Computed values

- Sn-doped InAs (F-43m, 6.25% of In sites substituted, 1.1×10²¹ cm⁻³), periodic impurity array (q = 0), undoped r2SCAN+rVV10 latt. params., w/o SOC: LAK on r2SCAN geometries (remark: not checked against measurements) no. of mobile electrons per dopant atom 1
- Ir(100) with subsurface interstitial N, N areal density 1.7 nm⁻², energetically preferred site between 2.15 and 4.3 Å deep: r2SCAN+rVV10 on rescaled rev-vdW-DF2 geometries (remark: the same calculation in rev-vdW-DF2 missed its lab check on pure metals; the real surface reconstructs, unlike this one) reaction energy ΔE for NH$_3$(g) → absorbed N + 3/2 H$_2$(g) (ΔE < 0 exothermic) 3.81 eV, relative energy vs. surface N 3.07 eV
- SrCu$_2$Si$_2$ (I4/mmm), after r2SCAN structural relaxation: LAK ballistic-limit conductance per cross-sectional area, current crossing the (001) plane 0.653 ×10¹⁵ S/m², ballistic-limit conductance per cross-sectional area, current crossing the (100) plane 0.568 ×10¹⁵ S/m², ballistic-limit conductance per cross-sectional area, current crossing the (110) plane 0.551 ×10¹⁵ S/m², ballistic-limit conductance per cross-sectional area, current crossing the (101) plane 0.586 ×10¹⁵ S/m², ballistic-limit conductance per cross-sectional area, current crossing the (111) plane 0.563 ×10¹⁵ S/m²
- amorphous-phase In$_2$O$_3$, In atom (bonded to 6 O at 2.01 to 2.48 Å), undefected host, quenched structure no. 1: r2SCAN meta-GGA (remark: such values missed their lab check, which had only other elements; a learned potential made the glass) ¹¹⁵In quadrupolar coupling constant C_Q -259 MHz, η (EFG) 0.66